Computed values

With PBEsol, we obtain for the (0001) surface of ZrTi3 (space group P63/mmc) (7.0 Å film) a WF of 4.4 eV.

Calculations on SnTi3 (space group #221) with revPBE (remark: doubtful: it includes the strain energy of another functional's geometry) yield a formation energy per atom of -0.2 eV atom⁻¹.